DFT results

Q: What does CHGNet 0.3.0 (machine-learned potential) give for a (11-20) slab of rhombohedral SbAs in #160 (8.1 Å slab)?
A: The specific surface energy is 0.08 J/m^2.

Task: estimate the SevenNet-l3i5 (machine-learned potential) result for a (100) slab of orthorhombic perovskite CaTiO3 (5.4 Å slab).
Answer: specific surface energy 0.83 J/m^2